formula	space group	method	remark	formation energy from the elements [eV per atom]
Li₂Gd₂Fe₅Cu₃	#47	PBE+U	-	0.08
CsHBr2	I4/mcm	DFT-LDA	-	-1.35
BaLa₅S₈	#82	SevenNet-0 (machine-learned potential)	-	-2.19
CaCoNiPb₂	#131	HSE	doubtful: it includes the strain energy of another functional's geometry	-0.10
ZrPd5Ga	P4/mmm	HSE	-	-0.92
Pt₃Cu₄Sn	#12	r²SCAN+rVV10	doubtful: it includes the strain energy of another functional's geometry	-0.21
Na₂CdPb	#63	PBEsol+D3	doubtful: it includes the strain energy of another functional's geometry	-0.15
CuSn₆Sb₂	#189	r²SCAN	-	0.20
Mg3Pt2Cd2	R-3m	HSE	-	-0.56
Mg₄CoSTe₄	#82	AM05	doubtful: it includes the strain energy of another functional's geometry	-0.62
PbSnZnTe₃	#44	PET-OMat-S (machine-learned potential)	-	-0.27
Si₅Se₇	#12	GGA-PBEsol	-	-0.16
ordered CaAl₁.₅Ga₂.₅	#38	optPBE-vdW	-	-0.33
Ba₄Sn₂As₅	#10	PET-OMat-S (machine-learned potential)	-	-0.71
Y₃Co₄As₄	#71	HSE	doubtful: it includes the strain energy of another functional's geometry	-0.75
WVS4	Cm	DFT-LDA	doubtful: it includes the strain energy of another functional's geometry	-1.04